Crystal; Space group; System; Method; Remark; Result
gaseous POI2⁺; -; singlet, cation of: diiodooxophosphorus; ωB97X-D3(BJ); -; "harmonic wavenumber (mode 1 of 6 in ascending order) 101 cm-1; harmonic wavenumber (mode 2 of 6 in ascending order) 249 cm-1; harmonic wavenumber (mode 3 of 6 in ascending order) 252 cm-1; harmonic wavenumber (mode 4 of 6 in ascending order) 322 cm-1; harmonic wavenumber (mode 5 of 6 in ascending order) 538 cm-1; harmonic wavenumber (mode 6 of 6 in ascending order) 1381 cm-1"
cleavage by aqueous HF of the Si–O bond in the PSG cluster model SiF3-OPO(OH)2; -; associative attack at 1 molar etchant, with 3 more water molecules included explicitly; LC-ωPBE-D3(BJ)/SMD//B3LYP-D4; this method missed its lab check; "Gibbs energy barrier at 25 °C (largest rise from the reactants or any minimum reached first) 38.7 kJ/mol; log10 of the Eyring rate per bond in s⁻¹ (25 °C, 1 mol/L of etchant) 6.0"
reaction IrCp(CO)2(g) + 2 Al(C2H5)3(g) → IrAl(s) + AlCp(g) + 3 C2H4(g) + 3 C2H6(g) + 2 CO(g); -; -; ωB97M(2) with measured sublimation enthalpies and rev-vdW-DF2's formation energy of the solid; the same calculation in ωB97M-V missed its lab check; reaction enthalpy at 298 K 0.80 eV
amorphous SiO2 with 4.1 OH per nm²; -; "NH3 adsorbed on a full inhibitor layer of (dimethylamino)trimethylsilane (bound by SiMe3(NMe2) + H* → SiC3H9* + C2H7N; 2.8 per nm²), 1.45 nm² cell"; transition-state theory on rev-vdW-DF2//r2SCAN+rVV10; "r2SCAN+rVV10 missed its lab check on layers' densities and losses; one patch of a glass that a learned potential made; the slab has a lower form"; log10 of the rate constant of molecular desorption in s⁻¹ (150 °C) 12.8
non-crystalline InGaZnO4; -; "Ga atom (bonded to 4 O; 3.06 Å from the defect) at interstitial H (charge +1; as a hydroxyl; nearest metals Ga at 2.4 Å, Zn at 2.6 Å, Ga at 2.6 Å, Ga at 3.1 Å and Zn at 3.1 Å)"; r²SCAN; "not checked against measurements; a learned potential made the glass; without the cell's charged background, about 0.2 eV higher per unit of positive charge; with the core hole its sign may differ"; "initial-state Ga 1s binding-energy shift (relative to its element's mean in the defect-free film) 0.19 eV; initial-state Ga 1s binding-energy shift (relative to the same atom without the defect) 0.34 eV"
HCN* dissociation to CN* + H* on the TiN(100) surface exposing both N and Ti; -; -; r2SCAN+rVV10//rev-vdW-DF2; the same calculation in rev-vdW-DF2 missed its lab check; "activation barrier from the adsorbed reactant 0.88 eV; energy of the transition state relative to the gas-phase reactant -0.03 eV"
amorphous In-Ga-Zn-O (In:Ga:Zn = 2:1:1); -; hydroxyl's H at interstitial H (charge +1); LAK on r2SCAN geometries; "such values missed their lab check, which had only other elements; a learned potential made the glass; some sites aren't minima in HSE06; some sites include a lasting rearrangement of the glass"; size of the quadrupole coupling C_Q of ²H (mean over the 4 sites where its O is bonded to 1 In, 1 Ga and 1 Zn) 0.161 MHz
bare Mo(110); -; "reaction [C4H9S]* + SiH2(NEt2)2 → NEt2* + [C4H9S]SiH2(NEt2) (SiH2(NEt2)2 = bis(diethylamino)silane) at a full inhibitor layer of butanethiol (bound by BuSH → C4H9S* + ½ H2; 5.9 per nm²), less one molecule per cell,, 1.54 nm² cell, gas at 10 Pa"; transition-state theory on optB88-vdW//r2SCAN+rVV10; "not checked against measurements; from a constrained structure, not a true saddle; with estimated vibrations"; log10 of the rate constant of the reaction from the adsorbed state in s⁻¹ (250 °C) -36.8
gaseous ZrCpBr2; -; name: dibromo(cyclopentadienyl)zirconium; ωB97M-V//ωB97X-D3(BJ); not checked against measurements; "vertical ionization energy 6.95 eV; adiabatic ionization energy 6.89 eV"
GeI⁺ + I + 2e⁻ channel in electron ionization of gaseous GeI2; -; -; r2SCAN-D4//ωB97X-D3(BJ); not checked against measurements; thermochemical threshold energy at 0 K 10.03 eV
clean Ge(001)-(2×1) apart from the reaction site; -; "reaction SiH2* → SiH* + H* (decomposition of an adsorbed fragment; the group's H moves to a surface Ge atom that is bonded to its site) bridging neighbouring atoms of two dimers in one row (Ge and Ge), 2.56 nm² simulation cell"; r2SCAN+rVV10; -; length of the new H-Ge bond in the product 1.54 Å
β-Si3N4(0001) with 6.0 NH2 and 6.0 NH per nm²; -; "gain peak (mostly the N-H stretch of hydrogen-bonded NH bonded to two Si; the higher in wavenumber of 2 such) in the infrared difference spectrum (after less before, reacting groups only, field normal to the surface, 20 cm-1 line width) of the step N-H* + SiMe2(NMe2)2 → N-SiMe2(NMe2)* + HNMe2, 1.5 nm² cell"; r2SCAN+rVV10; "such values missed their lab check in r2SCAN+rVV10; the product may have lower forms"; harmonic wavenumber 3347 cm-1
clean CoSi2(111) with the surface stacking sequence Si/Co/Si; -; C atom (bonded to 2 H, and to Si and Co of the surface) of intact adsorbed CH2, surface coverage 0.91 nm⁻²; RPBE ΔSCF on r2SCAN+rVV10 geometries; not checked against measurements; core-level C 1s binding-energy shift (relative to C bonded to 4 H in gaseous CH4, after adding the adsorbate-free surface's work function) -3.25 eV
bixbyite In2O3; Ia-3; P on O's site, charge +1, P relaxed off the site, no free-carrier scattering, 1e20 defects/cm³, 300 K, relaxation-time approximation; HSE06 (partly with r2SCAN force constants) + T-matrix and Boltzmann transport; "the same calculation in r2SCAN missed its lab check on dopants that give free carriers; the defect's scattering is probably a little low"; "phonon frequency (below which 50% of the heat is carried) 1.2 THz; phonon mean free path (below which 50% of the heat is carried) 160 nm"
a-Al2O3 with F coverage of 7.2 nm⁻²; -; "surface Al atom (bonded to F and 3 O, and to N of the adsorbate; 1.5 Å below the adsorbate-free surface's top heavy atom) beside intact adsorbed SiH3(NiPr2), surface coverage 0.90 nm⁻²"; r2SCAN on r2SCAN+rVV10 geometries; "one small patch, and a learned potential made the glass; the surface is metastable, as it has a lower form; a bond of the surface opens"; "Bader charge of Al (ground state) 2.50 e; Bader charge of Al (with the core hole, counting its charge) 2.86 e"
superlattice of alternating rutile TiO2 and ZrO2 layers in the (110) orientation; -; 1/3 cation-layer stacking, stress-free, Pm symmetry; r2SCAN+rVV10; not checked against measurements; "effective coordination number of Zr 6; largest displacement of Zr from its ideal site 0.09 Å; largest displacement of O from its ideal site 0.15 Å"
CaNi2Zn3; P6/mmm; geometry optimized at the r²SCAN level; r2SCAN + Boltzmann transport with a constant mean free path; not checked against measurements; "transverse orbital magnetoresistance Δρ/ρ (averaged over three axes, with field times mean free path at 100 T nm) 7.2 %; transverse orbital magnetoresistance Δρ/ρ (averaged over three axes, with field times mean free path at 1000 T nm) 100 %; longitudinal orbital magnetoresistance Δρ/ρ (averaged over three axes, with field times mean free path at 100 T nm) 3.4 %; longitudinal orbital magnetoresistance Δρ/ρ (averaged over three axes, with field times mean free path at 1000 T nm) 38 %"
gas-phase reaction Si(tBu)4 → SiH(tBu)3 + Me2C=CH2; -; -; ωB97M(2)//PBE0-D3(BJ); not checked against measurements; activation enthalpy at 298 K (one step) 388.4 kJ/mol
carbon; Fd-3m; carbon recoil atom, 184-atom simulation box at 0 K, one trajectory at recoil energy 27.1 eV, 4 bonded C neighbours, knock-on along [-0.04 -0.73 1] at 35° to the direction towards one of them, C atom 2.5 Å forward along the recoil axis and 0.4 Å off it; r2SCAN molecular dynamics; -; "distance of the struck atom from its site (at 24.36 fs) 1.67 Å; distance of the struck atom from its site (at 36.13 fs) 1.60 Å; distance of the struck atom from its site (at 55.35 fs) 1.33 Å; distance of the struck atom from its site (at 81.18 fs) 0.51 Å; distance of the struck atom from its site (at 122.09 fs) 0.89 Å; distance of the struck atom from its site (at 180.07 fs) 0.78 Å"
gallium nitride; P6_3mc; Al substituting for Ga at an a-type threading edge dislocation (TED), Burgers vector 1/3⟨11-20⟩, line along [0001], glide plane (1-100), core structure: 5/7 ring, one defect per 10.4 Å of line; dielectric-dependent r2SCAN hybrid on r2SCAN geometries; the same calculation in r2SCAN missed its lab check in Si; binding energy to the dislocation (positive if they attract, charge 0) 0.18 eV
NH2/NH-terminated a-Si3N4 (4.3 and 4.3 nm⁻², respectively) versus OH-terminated a-SiO2 (4.1 nm⁻²); -; "initial uptake of tricarbonyl(trimethylenemethane)ruthenium after the inhibitor acetylacetone (enol) (100 Pa; a full layer wherever it stays), precursor partial pressure 10 Pa"; transition-state theory on rev-vdW-DF2//r2SCAN+rVV10 (no better than guessing on published processes); "this method missed its lab check on sticking probabilities; first steps on ideal surfaces, not a film's selectivity; one patch of a glass that a learned potential made; the limits are for a further step that takes 1 s or no time; the reference surface relaxed to a lower form; the slab has a lower form; this approach missed its lab check on selectivity"; "lower limit of log10 of the uptake rate on Si3N4 over that on SiO2 (150 °C) -6.4; lower limit of log10 of the uptake rate on Si3N4 over that on SiO2 (250 °C) -6.5; lower limit of log10 of the uptake rate on Si3N4 over that on SiO2 (350 °C) -5.2; upper limit of log10 of the uptake rate on Si3N4 over that on SiO2 (150 °C) -1.2; upper limit of log10 of the uptake rate on Si3N4 over that on SiO2 (250 °C) 1.4; upper limit of log10 of the uptake rate on Si3N4 over that on SiO2 (350 °C) 3.4"
gas-phase DEA reaction GeHI3 + e⁻ → GeI3⁻ + H; -; -; CCSD(T)//ωB97X-D3(BJ); not checked against measurements; thermochemical threshold energy at 0 K -0.76 eV
amorphous In-Ga-Zn-O (In:Ga:Zn = 3:1:1); -; "In atom (bonded to 7 O; to 6 O without the defect; 3.52 Å from the defect) at interstitial H (charge -1; as H on metal; nearest metals Zn at 1.6 Å, Zn at 1.7 Å, In at 2.6 Å, In at 2.7 Å and In at 3.5 Å)"; LAK on r2SCAN geometries; "such values missed their lab check, which had only other elements; a learned potential made the glass; usually not the lowest form at this charge; includes a lasting rearrangement of the glass"; quadrupole coupling C_Q of ¹¹⁵In -204 MHz
aniline adsorbed on bare NiSi(010), in the setting Pnma, whose b is the shortest axis; -; intact molecule, surface coverage 0.89 nm^-2; r2SCAN+rVV10; "not checked against measurements; the thin slab distorts; the surface is metastable, as it has a lower form"; adsorption energy (negative if bound) -2.29 eV
gas-phase addition reaction of WO2Cl2 with H2 giving W(OH)2Cl2; -; -; transition-state theory with Eckart tunneling on ωB97M-V//ωB97X-D3(BJ); "not checked against measurements; needs a change of spin, so may be far slower; may be far slower at low pressure; a path in another spin may be far faster; strong spin-orbit coupling is left out"; "log10 of the reaction probability per collision (100 °C, singlet path, high-pressure limit) -36.4; log10 of the reaction probability per collision (200 °C, singlet path, high-pressure limit) -30.6; log10 of the reaction probability per collision (300 °C, singlet path, high-pressure limit) -26.2; log10 of the reaction probability per collision (400 °C, singlet path, high-pressure limit) -23.0"
Mn solute at the Σ5(310)[001] STGB in fcc Rh; -; X_Rh substitutional at the GB, distance to GB plane 2.9 Å, one X atom per 0.91 nm²; r²SCAN; this method missed its lab check; segregation energy from a substitutional site in bulk Rh (negative if bound) -0.03 eV
amorphous In-Ga-Zn oxide (In:Ga:Zn = 1:1:2); -; "In atom (neighbours O at 2.06, 2.10, 2.12, 2.27, 2.32 and 2.58 Å; nearest metal Zn at 2.97 Å; 3.65 Å from the defect) at interstitial H (charge 0; as H on metal; nearest metals Zn at 1.8 Å, Zn at 1.8 Å, Ga at 2.5 Å, Zn at 2.9 Å and Zn at 3.0 Å)"; LAK on r2SCAN geometries; "a learned potential made the glass; the structure isn't a minimum in HSE06; the isotropic part lacks core polarization; this form is never the stable one in HSE06"; "isotropic ¹¹⁵In hyperfine coupling -14.7 MHz; principal ¹¹⁵In hyperfine value (smallest in size) -14.2 MHz; principal ¹¹⁵In hyperfine value (middle in size) -14.7 MHz; principal ¹¹⁵In hyperfine value (largest in size) -15.2 MHz"
TaCl5(ads) on a-HfO2, OH site density 6.7 /nm²; -; intact molecule, surface coverage 0.84 nm^-2; RPBE-D3//r2SCAN+rVV10; "not checked against measurements; one small patch, and a learned potential made the glass; a bond of the surface opens"; adsorption energy (negative if bound) -2.05 eV
an isolated pair of neutral Sc and Fe atoms; -; lowest electronic state found, relative to the separate atoms; scalar-relativistic CCSD(T); "not checked against measurements; less sure, as one determinant describes the pair poorly"; "interaction energy (1.5 Å apart) 2.142 eV; interaction energy (1.6 Å apart) 0.648 eV; interaction energy (1.8 Å apart) 0.471 eV"
Si27C18O45H54 model of organosilicate glass (SiCOH) with a methyl-to-silicon ratio of 2:3; -; one CO2 molecule, most stable site in a single supercell, center 2.6 Å from the nearest unperturbed host atom, shortest guest–host distance d(O–H) = 2.51 Å, static; r2SCAN+rVV10; the glass is a bond-switching model; "harmonic wavenumber of the guest with the glass held still (highest mode) 2410 cm-1; harmonic wavenumber of the guest with the glass held still (2nd highest mode) 1360 cm-1; harmonic wavenumber of the guest with the glass held still (3rd highest mode) 640 cm-1; harmonic wavenumber of the guest with the glass held still (4th highest mode) 630 cm-1; harmonic wavenumber of the guest with the glass held still (5th highest mode) 120 cm-1; harmonic wavenumber of the guest with the glass held still (6th highest mode) 110 cm-1"
amorphous Ta2O5 with 4.7 OH/nm²; -; methoxo(methyl)bis(methylcyclopentadienyl)hafnium adsorbed, 1.27 nm² periodic slab model; rev-vdW-DF2//r2SCAN+rVV10; "not checked against measurements; one patch of a glass that a learned potential made; the adsorbed molecule has a nearly broken bond; the slab has a lower form"; molecular adsorption energy (negative if bound) -1.66 eV
amorphous In-Ga-Zn-O (In:Ga:Zn = 3:1:2); -; "O atom (neighbours Zn at 1.97 Å (which has 3 O), Zn at 2.00 Å (4 O), Zn at 2.09 Å (4 O), In at 2.10 Å (5 O); 2.43 Å from the defect) at an O vacancy (charge 0; the missing O was bonded to 2 In and 2 Zn; nearest metals Zn at 1.7 Å, In at 2.0 Å, Zn at 2.3 Å, In at 2.5 Å and In at 3.2 Å)"; r2SCAN ΔSCF; "not checked against measurements; a learned potential made the glass; it may ionize in a larger cell"; core-level O 1s binding-energy shift (relative to its element's mean in the defect-free film) 0.30 eV